First-principles data

Compound & Symmetry & System & Theory & Remark & Result \\
\hline
gas-phase dissociative ionization e⁻ + Ge(OH)(OiPr) → Ge(OH)⁺ + OiPr + 2 e⁻ & - & - & ωB97M-V//ωB97X-D3(BJ) & not checked against measurements & thermochemical threshold E$_{th}$(0 K) 10.80 eV \\
gas-phase dissociative electron attachment e⁻ + Mo(O)Me → MoO + CH3⁻ & - & - & r²SCAN-D4//ωB97X-D3(BJ) & not checked against measurements & thermochemical threshold E$_{th}$(0 K) 2.83 eV \\
ZnInGaO$_{4}$ & R3m, no. 160 & Er replacing Zn & HSE06 + a hydrogenic model with r²SCAN's band mass & the host's gap may be too narrow; this method missed its lab check; 4f levels left out & E(+1/0) - E$_{VBM}$ 3.01 eV; E$_{CBM}$ - E(+1/0) 0.03 eV \\
bare buckled-dimer Ge(100)-p(2×2) vs a-SiO$_{2}$ (4.1 OH/nm²) & - & initial uptake of BCl3 with no inhibitor, 10 Pa precursor partial pressure & transition-state theory on optB88-vdW//r²SCAN+rVV10 (no better than guessing on published processes) & r2SCAN+rVV10 missed its lab check on sticking probabilities; first steps on ideal surfaces, not a film's selectivity; one patch of a glass that a learned potential made; the limits are for a further step that takes 1 s or no time; the slab has a lower form; this approach missed its lab check on selectivity; uptake on bare Ge may be too low & lower limit of the log10 uptake rate ratio (bare Ge/SiO$_{2}$) at 400 °C -6.2; lower limit of the log10 uptake rate ratio (bare Ge/SiO$_{2}$) at 500 °C -6.9; lower limit of the log10 uptake rate ratio (bare Ge/SiO$_{2}$) at 600 °C -7.4; upper limit on the base-10 logarithm of the ratio of precursor uptake rates on bare germanium versus SiO$_{2}$ at 400 °C 0.8; upper limit on the base-10 logarithm of the ratio of precursor uptake rates on bare germanium versus SiO$_{2}$ at 500 °C 1.2; upper limit on the base-10 logarithm of the ratio of precursor uptake rates on bare germanium versus SiO$_{2}$ at 600 °C 1.5 \\
hydroxylated monoclinic ZrO$_{2}$($\bar{1}$11) with 4.5 bridging OH nm⁻² & - & reaction C6H11O* + H2 → C6H12O + H* at a full inhibitor layer of 3-hexyne (bound by hexyne + H* → C6H11*; 3.0 per nm²), at a gas pressure of 10 Pa, in a 1.33 nm² simulation cell & transition-state theory on HSE06-D3(BJ)//r²SCAN+rVV10 & r2SCAN+rVV10 missed its lab check on layers' densities and losses & E$_{a}$ for desorption of the gaseous product (Arrhenius, 250 °C) 0.91 eV; log10 k in s⁻¹ for the product desorption step at 250 °C 10.5 \\
CNH* dissociation into NH* and C* on the N/Ti-terminated TiN(100) surface & - & - & optB88-vdW//rev-vdW-DF2 & not checked against measurements & reaction energy for separately adsorbed reactants and products 0.89 eV \\
Ga-N bond breaking by HF(aq) in GaN modeled as a Ga(OH)$_{2}$(H$_{2}$O)-NHGa(OH)$_{2}$(H$_{2}$O) cluster & - & explicit solvation by 3 further H2O, 1 mol dm⁻³ etchant, mechanism in which the metal first coordinates the new ligand & ωB97M-V/SMD//B3LYP-D4 & this method missed its lab check; includes the metal's uptake of water; the metal may hold too few waters; forms with a further bridge, which can be much lower, were left out & G$_{rel}$ of the reactant complex (RC) at 25 °C, with the infinitely separated reactants set to zero -10.6 kJ mol⁻¹; relative Gibbs energy of TS1 (Ga-F bond forming and H transfer, 25 °C, separated reactants taken as zero) 13.8 kJ mol⁻¹; G(intermediate) − G(separated reactants) at 25 °C (bond intact, new non-aqua ligand on the metal) -29.1 kJ mol⁻¹; Gibbs energy at 25 °C of the second transition state, where the gallium–nitrogen bond breaks, referenced to infinitely separated reactants 24.0 kJ mol⁻¹; relative Gibbs energy of the post-reaction complex (25 °C, separated reactants as zero) -39.5 kJ mol⁻¹ \\
reaction Al(N(CH3)2)* → Al* + N(CH3)2* on Al/Ni-terminated NiAl(110) precovered with 6.4 O per nm² & - & surface cell area 0.94 nm² & optB88-vdW//rev-vdW-DF2 & this method puts whole depositions too far uphill; the search may have missed a lower arrangement of the layer & reaction energy for separately adsorbed reactants and products 0.69 eV \\